{"compound": "(105) Pd₂Rh surface", "space_group": "I4/mmm", "method": "RPBE", "surface energy [J m-2]": 1.38}
{"compound": "(011) LaBN₂ surface", "space_group": "P-1", "method": "r²SCAN", "surface energy [J m-2]": 1.16}
{"compound": "(01-18) CuMg₂Li₂ surface", "space_group": "R-3m", "method": "LDA", "surface energy [J m-2]": 0.91}
{"compound": "(130) CuHf₂N surface", "space_group": "Cmcm", "method": "r²SCAN", "surface energy [J m-2]": 1.96}
{"compound": "(011) perovskite IrSrO₃ surface", "method": "r²SCAN", "surface energy [J m-2]": 1.19}
{"compound": "Ca3Al2O6", "space_group": "R3", "system": "(3-1-21) surface", "method": "r2SCAN+rVV10", "surface energy [J m-2]": 1.43}
{"compound": "(001) Sn₂Na₂Se₃ surface", "space_group": "P2₁/c", "method": "r2SCAN+rVV10", "remark": "perhaps lowered by a distortion", "surface energy [J m-2]": 0.38}
{"compound": "(301) Ga₂Ag₉Sr surface", "space_group": "I4₁/amd", "method": "r²SCAN", "surface energy [J m-2]": 0.91}
{"compound": "(10-12) Ta₅P₆ surface", "space_group": "P6₃/mcm", "method": "r²SCAN", "surface energy [J m-2]": 1.09}
{"compound": "(11-20) In₃CuSc₅ surface", "space_group": "P6₃/mcm", "method": "r2SCAN+rVV10", "surface energy [J m-2]": 1.52}
{"compound": "MnRhAs", "space_group": "P-62m", "system": "(20-21) surface", "method": "r²SCAN", "surface energy [J m-2]": 1.16}
{"compound": "(110) CdHg₂MgTe₄ surface", "space_group": "I-42m", "method": "r2SCAN+rVV10", "surface energy [J m-2]": 0.33}
{"compound": "Ba4MgSn11O16", "space_group": "Pm", "system": "(100) surface", "method": "r²SCAN", "surface energy [J m-2]": 0.38}
{"compound": "Cu3AsSeS3", "space_group": "Cm", "system": "(010) surface", "method": "r²SCAN", "surface energy [J m-2]": 0.34}
{"compound": "(120) PtS surface", "space_group": "P4₂/m", "method": "r²SCAN", "remark": "may be polar", "surface energy [J m-2]": 1.17}
{"compound": "Ag3BiTe4", "space_group": "C2/m", "system": "(40-1) surface", "method": "r2SCAN+rVV10", "surface energy [J m-2]": 0.40}